With r²SCAN+rVV10, we obtain for monoclinic Hf0.5Zr0.5O2 (P21/c) alloyed with Si at 6.25% of the metal sites (clamped to the polar phase's (111) plane at +1% biaxial strain, in its own lowest orientation, one quasi-random Hf15Zr15Si2O64 cell) (remark: the monoclinic phase is strongly distorted) an effective CN of Si of 4.8, a mean Si bond length of 1.742 Å, an effective CN of Hf of 6.0, a mean Hf bond length of 2.106 Å, an effective CN of Zr of 6.1 and a mean Zr bond length of 2.127 Å.
With r²SCAN ΔSCF on r²SCAN+rVV10 geometries, we obtain for a Hf atom (in C6H18HfN3; bonded to 3 N, and to 3 O of the surface) of the adsorbed product of the step Hf(NMe2)4 → Hf(NMe2)3* + NMe2* on bare monoclinic HfO2(-111) (coverage 0.76 per nm²) (remark: its lab check passed, but had no case like this; the product may have lower forms; less sure for a transition metal in a compound) a ΔBE(Hf 4f7/2) vs. the substrate peak of -0.43 eV, an initial-state Hf 4f7/2 chemical shift referenced to the substrate signal of -0.43 eV and a relaxation contribution to the Hf 4f7/2 chemical shift with respect to the substrate peak of 0.00 eV.
With DD-PBE0, we obtain for interstitial oxygen in amorphous InGaZnO4 (at a site where it rests at charge 0 as a peroxide ion, with O bonded to In at 2.15 Å, Ga at 2.20 Å, In at 2.30 Å, and O bonded to Ga at 1.95 Å, Zn at 2.13 Å) (remark: a learned potential made the glass; not checked against measurements, and a related check on crystals missed; a single hole may be bound too weakly; one site in one model; includes a lasting rearrangement of the glass) a (−/0) defect level below the bottom of the conduction band of 0.29 eV, a (2−/−) defect level below the bottom of the conduction band of 1.89 eV, a (−/0) defect level above the top of the valence band of 3.06 eV and a (2−/−) defect level above the top of the valence band of 1.46 eV.
With r2SCAN, we obtain for O at an interstitial site in Ir (Fm-3m) (most stable site, O next to 4 Ir) a d_min(O-Ir) of 1.95 Å and a separation of the oxygen atom from the closest ideal O-neighboring iridium lattice site of 1.67 Å.
With transition-state theory on r²SCAN+rVV10, we obtain for the reaction Si-O + HBr → Si-Br + H-O of one molecule with one Si-O bond in a-SiO2 (at one 1.6 Å bond picked as typical, with the attacked Si bonded to 4 O, and the leaving O to 2 Si at an angle of 165° to the bond) (remark: not checked against measurements; a learned potential made the glass; may be several orders of magnitude too high; the attacked bond doesn't fully break; no tunnelling or back reaction) a log10 of the rate constant in s⁻¹ from the pre-reaction complex at 25 °C of -26.8 and a reaction rate per bond at 25 °C in equilibrium with a gas reservoir at 1 bar (log10 of the value in s⁻¹) of -27.1.
With r²SCAN+rVV10//rev-vdW-DF2, we obtain for atomic H adsorbed on Mo(110) precovered with 1.7 (Cp) per nm² (1.75 nm² cell) (remark: the same calculation in rev-vdW-DF2 missed its lab check on clean surfaces; the clean surface's cell may differ in width) an E_ads − E_ads(clean surface), positive if weaker of 0.02 eV.
Calculations on CH adsorbed on Rh(111) (1.01 nm² cell) with r²SCAN+rVV10//rev-vdW-DF2 (remark: the slab's lower magnetic state isn't used) yield an average formation energy per adsorbate at a coverage of 1.0 nm⁻², relative to gas-phase CH4 and H2 of 0.60 eV, an average formation energy per adsorbate at a coverage of 4.0 nm⁻², relative to gas-phase CH4 and H2 of 0.66 eV, an average formation energy per adsorbate at a coverage of 6.0 nm⁻², relative to gas-phase CH4 and H2 of 0.71 eV, an average formation energy per adsorbate at a coverage of 7.9 nm⁻², relative to gas-phase CH4 and H2 of 0.76 eV, an average formation energy per adsorbate at a coverage of 9.9 nm⁻², relative to gas-phase CH4 and H2 of 0.90 eV and an average formation energy per adsorbate at a coverage of 11.9 nm⁻², relative to gas-phase CH4 and H2 of 1.03 eV.
Calculations on an O atom (bonded to 3 In; to 4 In without the defect; 2.26 Å from the defect) at an O vacancy (charge +2; the missing O was bonded to 3 In and 1 Zn; nearest metals Zn at 2.1 Å, In at 2.2 Å, In at 2.3 Å, In at 2.3 Å and Ga at 3.4 Å) in non-crystalline In–Ga–Zn oxide with [In]:[Ga]:[Zn] = 10:1:1 with r2SCAN (remark: such values missed their lab check; a learned potential made the glass) yield a ¹⁷O C_Q of 3.82 MHz and a η (EFG) of 0.65.